{"formula": "cubic spinel CdCr2O4", "xc": "PBE+D3", "spin moment per Cr atom [μ_B]": 2.36}
{"formula": "thiospinel ZnCr2S4", "xc": "HSEsol", "spin moment per Cr atom [μ_B]": 2.80}